DFT-r2SCAN run on SrCaSi2P4 (I-4) finished: highest infrared-active longitudinal optical mode frequency = 534 1/cm
HSE06 + spin-orbit coupling run on Ba2MgSi2O7 (C2/c), electrons finished: peak thermoelectric power factor per relaxation time at room temperature = 2.8 ×10¹⁰ W/(m K² s), peak thermoelectric power factor per relaxation time at 600 K = 7.4 ×10¹⁰ W/(m K² s), peak thermoelectric power factor per relaxation time at 900 K = 13 ×10¹⁰ W/(m K² s)
HSE06 + spin-orbit coupling run on La2Mo2O9 (P1), holes finished: S (600 K, doping 1e+18 cm⁻³) = 728 uV/K, S (600 K, doping 1e+19 cm⁻³) = 530 uV/K, S (600 K, doping 1e+20 cm⁻³) = 330 uV/K, S (600 K, doping 1e+21 cm⁻³) = 127 uV/K
DFT-r2SCAN run on dmitryivanovite (monocalcium aluminate), 300 K finished: frequency ω at which the normalized cumulative κ_L reaches 50% = 68 1/cm, frequency ω at which the normalized cumulative κ_L reaches 90% = 333 1/cm
DFT-r2SCAN run on Sr3HoRhO6 (R-3c), 300 K finished: intragranular κ_lat along the a axis (grain size 100 nm) = 3.0 W/(m K), lattice thermal conductivity along the b axis within a single 100 nm grain = 3.0 W/(m K), c-axis lattice thermal conductivity of a single 100 nm grain = 5.4 W/(m K)
r²SCAN + spin-orbit coupling run on tantalum phosphide (I4_1md), electrons (remark: The undoped crystal's own electrons and holes change the coefficient by 10 μV/K or more up to 10²⁰ per cm³ at 300 K, up to 10²⁰ at 600 K and up to 10²¹ at 900 K, and the second set's often at heavier doping and lower temperature too. Those values hang on the overlap, and on giving electrons and holes the same relaxation time. r2SCAN can close a real gap. HSE06 gives these bands no gap) finished: peak thermoelectric power factor per relaxation time at room temperature = 30 ×10¹⁰ W/(m K² s), peak thermoelectric power factor per relaxation time at 600 K = 78 ×10¹⁰ W/(m K² s), peak thermoelectric power factor per relaxation time at 900 K = 100 ×10¹⁰ W/(m K² s)
DFT-r2SCAN run on CoAl2Cr3S8 (R3m) finished: rms atomic displacement of cobalt per Cartesian direction at 298 K = 0.087 Å, rms atomic displacement of aluminum per Cartesian direction at 298 K = 0.081 Å, rms atomic displacement of chromium per Cartesian direction at 298 K = 0.074 Å, rms atomic displacement of sulfur per Cartesian direction at 298 K = 0.078 Å
r²SCAN+U and HSE06 run on CrSnO4 (C2/m) finished: highest infrared-active longitudinal optical mode frequency = 830 1/cm